Q: What does G₀W₀@r2SCAN (with r2SCAN's spin-orbit coupling added) give for Br4RbSTa [#5]?
A: The calculated least direct gap by G0W0 with spin-orbit coupling is 3.77 eV and the calculated excess of the least direct gap over the band gap by G0W0 with spin-orbit coupling is 0.17 eV.